{"formula": "WMo2S4Se2", "sg": "P-6m2", "xc": "r2SCAN+D3(BJ)", "E_form [eV/atom]": -0.89}
{"formula": "ScBi2Se4", "sg": "R-3m", "xc": "optB88-vdW", "E_form [eV/atom]": -0.75}